{"compound": "B5 Ir3 Ta2", "space_group": "Imm2", "method": "r²SCAN", "compression modulus [GPa]": 304}
{"compound": "Sr2Te", "space_group": "R-3m", "system": "(0001) surface", "method": "r2SCAN+rVV10", "surface energy [J m⁻²]": 0.54}
{"compound": "Bi3 In1 Te6", "space_group": "R3m", "method": "rev-vdW-DF2", "crystallographic density Dx [g/cm^3]": 7.39, "ΔE vs. competing phases [meV per atom]": 7}
{"compound": "CaSnO3", "space_group": "Cmcm", "system": "(132) surface", "method": "r²SCAN", "surface energy [J m⁻²]": 1.39}
{"compound": "Na2 O7 P2 Zn1", "space_group": "P21/c", "method": "HSE", "calculated smallest direct gap [eV]": 6.29}
{"compound": "CaCu5-type LaNi5 (20-21) surface", "method": "r²SCAN", "surface energy [J m⁻²]": 1.85}
{"compound": "Rh1 Ta5", "space_group": "C2/m", "method": "r²SCAN", "shear modulus [GPa]": 87, "elastic modulus [GPa]": 231}
{"compound": "Ba1 Eu1 Nb1 Nd1 O6", "space_group": "P-1", "method": "r²SCAN", "remark": "4f moments left out; the magnetic order is undecided", "maximum on-site magnetic moment [μ_B]": 6.69, "Js [T]": 0.00, "energy gain of the FM state over the most stable alternative spin configuration [meV per magnetic atom]": -1}
{"compound": "Ba3InAs3", "space_group": "Pnma", "method": "the study of doping limits (r2SCAN, against HSE06's band edges)", "n-type Fermi-level limit below EC [eV]": -0.36, "p-type pinning level E_pin − E_VBM [eV]": 0.04, "lesser of the p-type doping limit above EV and the n-type doping limit below EC [eV]": -0.36}
{"compound": "Zr3Al2N", "space_group": "P4132", "system": "(211) surface", "method": "r²SCAN", "work function Φ [eV]": 3.37}
{"compound": "β1-Ni3Si", "system": "H in an interstitial position", "method": "r²SCAN", "binding energy (BE) of one additional H atom [eV]": 0.06, "change in cell volume induced by one extra hydrogen atom [Å^3]": 2.6, "change in total magnetic moment of the cell on adding one H atom [μ_B]": 0.00}
{"compound": "Co2 Ge1 Mn1", "space_group": "P4/mmm", "method": "r²SCAN", "crystallographic density Dx [g/cm^3]": 8.79, "ΔE vs. competing phases [meV per atom]": 72, "E_coh [eV per atom]": 4.34, "N(EF) [per eV per atom]": 0.32}